{"formula": "RaCd2P2", "sg": "I4/mmm", "xc": "PBEsol", "remark": "without LO-TO splitting", "highest Γ-point phonon frequency [cm⁻¹]": 260}
{"formula": "D022 Pd3In", "case": "platinum substitutional on palladium (Pt_Pd) (site 1 of 2), 1 out of 24", "xc": "r²SCAN", "substitution energy [eV]": 0.15}
{"formula": "As3 Se2", "sg": "R-3m", "xc": "r2SCAN+rVV10", "density of states within about 0.4 eV of the Fermi energy [states/eV per atom]": 0.403}
{"formula": "Ba8SiGeBr8", "sg": "P-1", "xc": "LAK", "remark": "doubtful: it includes the strain energy of another functional's geometry", "formation energy from the elements [eV atom⁻¹]": -1.95}
{"formula": "C2 Hf1 Mo1 N1 Ti1", "sg": "Imm2", "xc": "HSE06", "density of states within about 0.4 eV of the Fermi energy [states/eV per atom]": 0.268, "energy of mixing ΔE_mix (reference states: Hf2MoC2N and Ti2MoC2N, both in space group Imm2) [meV per atom]": 6.050}
{"formula": "(110)-oriented ordered Mg0.5Zn0.5Ag surface", "sg": "Fm-3m", "case": "6.8 Å thick film", "xc": "HSE06", "E_vac − EF [eV]": 4.21}
{"formula": "As2 Ir1 La1 Pd1", "sg": "P4/nmm", "xc": "BEEF-vdW", "density of states within about 0.4 eV of the Fermi energy [states/eV per atom]": 0.489}
{"formula": "cubic Laves phase TiCr2", "case": "silicon substitutional on chromium (Si_Cr), 1 out of 16", "xc": "HSE06", "density of states within about 0.4 eV of the Fermi energy [states/eV per atom]": 0.549}
{"formula": "F6 Mg1 Ti1", "sg": "P-31c", "case": "indium substitutional on titanium (In_Ti), 1 out of 6", "xc": "r²SCAN", "lattice parameter a [Å]": 4.951, "lattice constant c [Å]": 9.223, "doped-site bond distance d_avg, averaged over the 6 nearest neighbours [Å]": 2.071, "change in average atomic volume [%]": 1.826}
{"formula": "Fe2 Nb2 Y1", "sg": "I4/mmm", "case": "neutral interstitial nitrogen atom (N_i), 25-atom simulation cell, with respect to the elemental phases", "xc": "r2SCAN+rVV10", "ΔEf [eV]": -1.72}
{"formula": "Bi1 Ca4 I1 Te2", "sg": "I4/mmm", "case": "neutral interstitial lithium atom (Li_i), 32 atoms per supercell", "xc": "PBEsol", "calculated largest Eg near the Fermi energy [eV]": 0.896, "calculated ε(lowest unoccupied) − ε(highest occupied) [eV]": 0.000}
{"formula": "CaRh2Ge2", "sg": "P4/nmm", "case": "neutral Ca vacancy, 30-atom cell", "xc": "PBEsol", "density of states within about 0.4 eV of the Fermi energy [states/eV per atom]": 0.452}
{"formula": "Zr2MgTi5Ru4", "sg": "I4/mmm", "case": "middle pair", "xc": "r2SCAN+SOC", "density of states within about 0.4 eV of the Fermi energy [states/eV per atom]": 0.669}
{"formula": "ordered Cd0.625Hg0.375Te", "sg": "Fmm2", "case": "gallium substitutional on mercury (Ga_Hg) (site 1 of 2), 1 out of 6", "xc": "r²SCAN", "lattice parameter a [Å]": 9.356, "lattice parameter b [Å]": 18.55, "lattice constant c [Å]": 13.02, "doped-site bond distance d_avg, averaged over the 4 nearest neighbours [Å]": 2.723, "change in average atomic volume [%]": -0.237}
{"formula": "(001)-oriented Pd1 Si1 Sr1 surface", "sg": "P213", "case": "6.5 Å thick film", "xc": "PBEsol", "surface energy [J/m2]": 1.15}
{"formula": "Bi1 Fr3", "sg": "Fm-3m", "xc": "PBEsol", "Fermi velocity averaged over the Fermi surface [10⁵ m/s]": 2.004}